DFT results

ruthenium at the Σ17 (410)[001] symmetric tilt grain boundary in fcc copper, substituting for Cu, 3.79 solute atoms per nm² | LDA + Landauer transport (remark: the same calculation in r2SCAN missed its lab check on pure metals' clean boundaries; what a magnetic solute adds depends strongly on the functional; the functionals differ on the solute's moment; may not be converged; its magnetic state is unsure) | ΔγGB (specific resistance change from the clean GB): 0.408 fΩ m² | specific resistance: 0.533 fΩ m² | mean electron reflection probability: 37.8 % | area-normalised Landauer conductance, G/A: 0.7087 ×10¹⁵ S/m²
monoclinic hafnium oxide (space group P21/c), Si_Hf–W_Hf, in its lowest form at each charge | DFT (r2SCAN) (remark: its two charges lie on unlike sites or axes; not checked against measurements) | charge-state transition level (0/+1) referenced to the VBM: 3.17 eV | pressure coefficient of the (+1/0) charge transition level with respect to the valence band edge: 12 meV/GPa | pressure coefficient of the depth of the (+1/0) charge transition level below the conduction band edge: -7 meV/GPa
clean (110)-oriented InAs surface, reaction AsH2C(CH3)3(g) → AsHC(CH3)3* + H* (dissociative adsorption; AsHC(CH3)3 goes to the In atom and H to the As atom) at two bonded surface atoms (bare In and bare As), 1.57 nm² cell | r²SCAN+rVV10 | zero-point energy correction to the activation energy from the adsorbed state: -0.10 eV | zero-point vibrational energy (ZPVE) correction to the TS energy, relative to the separated reactants: -0.09 eV | change in the pre-reaction adsorption energy on including ZPE: 0.01 eV | zero-point correction to ΔE_rxn, from the separated reactants to the product: -0.01 eV
tetragonal Al3Ti (titanium trialuminide) (space group I4/mmm), freestanding 2.88-nm-thick (101)-oriented thin film, D022 structure, 33 atomic layers, both faces Al-terminated and cut 0.87 Å above the next Al layer | RPBE on rescaled r²SCAN geometries (remark: not checked against measurements) | energy per atom relative to the bulk crystal at 0 K (excess atoms referenced to Al metal): 0.099 eV/atom | excess energy normalised by nominal surface area (T = 0 K, extra atoms referred to aluminum metal): 1.42 J m⁻²
bixbyite yttrium oxide, F_O–N_O, charge +1, spin 1/2, about C1 symmetry, nucleus: O with 4 Y at 2.26 to 2.35 Å, 3.02 Å from the atom with the most spin | DD-PBE0 on HSE06 geometries | isotropic part of the ¹⁷O hyperfine tensor: -9.84 MHz | anisotropic ¹⁷O hyperfine coupling constant b (A∥ = a + 2b): -5.15 MHz | CQ(¹⁷O): 0.68 MHz | Voronoi spin population of the atom: 0.030 electrons
α-cristobalite SiO2(101) with 4.9 single silanols per nm², band of the rock of CH2 bonded to C and N (mixed with the rock of CH3 bonded to C; the lower in wavenumber of 2 such; 2 modes per cell) at the reacting site after the step O-SiMe3* + SiH2(NEt2)2 → O-SiH2(NEt2)* + SiMe3(NEt2) (earlier: SiMe3(NMe2) binds at O-H and loses NMe2 as HNMe2), 1.6 nm² cell | r²SCAN+rVV10 (remark: not checked against measurements; the product may have lower forms) | IR intensity per cell from the dynamic dipole normal to the surface: 3.9 km/mol
MFM capacitor at 0 V (ferroelectric: tetragonal P4mm BaTiO3 (001), both electrodes: Pt (001)), 17 cation planes thick, ending in BaO, fcc Pt strained to fit the film, abrupt single-domain model, with Sr in place of all the outermost cations at its top interface, polarized away from the top interface, at the interface that the polarization points away from | r²SCAN+rVV10 (remark: not checked against measurements) | N_contacts/A for O(film)–Pt(electrode): 6.4 per nm² | shortest O(film)–Pt(electrode) distance: 2.06 Å | mean contact distance between the film's oxygen and the electrode's platinum atoms: 2.06 Å | N_contacts/A for Sr(film)–Pt(electrode): 31.8 per nm² | shortest Sr(film)–Pt(electrode) distance: 2.86 Å | mean contact distance between the film's strontium and the electrode's platinum atoms: 3.55 Å
amorphous GeSe2, one CH4 molecule, at one cell's lowest site, centred 1.9 Å from the nearest atom of the undisturbed glass, closest contact H to Se 2.99 Å | r²SCAN+rVV10 (remark: not checked against measurements; a learned potential made the glass; counted from a lower form of the glass) | incorporation energy E_inc (free-gas reference, negative means bound): -0.24 eV | vibrational zero-point contribution to the solution energy E_sol: 0.04 eV
TiSi2 (space group Cmcm), W migration by the vacancy mechanism, on Ti's site, paired with a vacancy of Ti, axes a < c < b | PBEsol on r²SCAN geometries (remark: not checked against measurements; an upper bound; activation energies built on it missed their lab check) | migration barrier Em (∥ [100]): 5.66 eV | upper bound on the migration barrier within the (010) plane: 5.66 eV | Em (3D), upper bound: 7.17 eV | highest saddle-point energy for solute jumps, relative to the most stable solute–vacancy pair: 4.44 eV
hexagonal ZrB2 (zirconium diboride) (space group P6/mmm), vacancy-assisted Nb migration, on Zr's site, paired with a vacancy of Zr | PBEsol on r²SCAN geometries (remark: the same calculation in r2SCAN missed its lab check; may not be converged with the cell's size) | Q at fixed vacancy concentration: 6.55 eV
polar o-Hf0.5Zr0.5O2 co-doped on the cation sublattice with Sr (6.25%) and Nb (12.5%), stress-free, one quasi-random Hf13Zr13Nb4Sr2O64 cell, single domain, axis 1 the long one and 3 along the polarization as counted from fluorite | DFT (r2SCAN) (remark: not checked against measurements) | piezoelectric strain coefficient d33: -0.2 pm/V | piezoelectric strain coefficient d31: -7.8 pm/V | piezoelectric strain coefficient d32: -4.0 pm/V | piezoelectric strain coefficient d15: -3.9 pm/V | piezoelectric strain coefficient d24: 13.3 pm/V | piezoelectric strain coefficient d33,f of a laterally clamped film, along c: -3.33 pm/V
W dissolved interstitially in a-SiCN:H with 21% H, charge +1, mean over cells' lowest sites | DFT (r2SCAN) (remark: this method missed its lab check; the glass is a bond-switching model; the guest binds to a flaw of the glass in some cells) | shortest W–X distance (X = any atom): 1.71 Å
clean GaAs(110), strained by +1.5% in its plane, reaction PH3(g) → PH2* + H* (dissociative adsorption; PH2 goes to the Ga atom and H to the As atom) at two bonded surface atoms (bare Ga and bare As), 1.39 nm² cell | transition-state theory on ωB97M-V//r²SCAN+rVV10 (remark: r2SCAN+rVV10 missed its lab check on barriers) | log10 of the number of barrier crossings per second per free site from the gas at 1 Torr, 400 °C: -4.0 | log10 of the number of barrier crossings per second per free site from the gas at 1 Torr, 550 °C: -2.7 | log10 of the number of barrier crossings per second per free site from the gas at 1 Torr, 700 °C: -1.9 | log10 k_ads→TS (k in s⁻¹) at 400 °C: 0.8 | log10 k_ads→TS (k in s⁻¹) at 550 °C: 2.9 | log10 k_ads→TS (k in s⁻¹) at 700 °C: 4.4
Ti on Si's site near the interface of HfO2/SiO2 on Si0.75Ge0.25(001) strained to Si, 3.2 Å into the Si0.75Ge0.25 from interface 1, the upper (001) face of Si0.75Ge0.25 against SiO2 | hybrid DFT (HSE06) (remark: one site in one model; shallow levels aren't counted) | stable charge state at the VBM of Si0.75Ge0.25: 0.00 e | stable charge state for the Fermi level at the Si0.75Ge0.25 conduction band minimum: -1 e
4H-SiC (space group P63mc), F on C's site next to vanadium (V, which isn't a vacancy) on Si's site, 4H polytype, charge +1, spin 3/2, on the hexagonal site of C and the quasi-cubic site of Si, about C1 symmetry, nucleus: Si with 4 C at 1.87 to 1.89 Å, 5.31 Å from the atom with the most spin | r²SCAN on HSE06 geometries (remark: this charge is never the stable one; a state with opposed spins is lower; the ground state is unsure; the isotropic part lacks core polarization) | ²⁹Si isotropic hyperfine coupling constant: -15.3 MHz | ²⁹Si anisotropic hyperfine parameter b (with A∥ = a + 2b): -1.20 MHz
wurtzite GaN with Zn on 37.5% of the cation sites and Mo on 12.5% of the cation sites, stress-free, one quasi-random Ga24Zn18Mo6N48 cell | hybrid DFT (HSE06) (remark: not checked against measurements; only r2SCAN+rVV10 found the lowest electronic state) | static k value perpendicular to the c-axis at fixed strain: 13.45 | static dielectric constant parallel to c at constant strain, ε∥^S: 18.03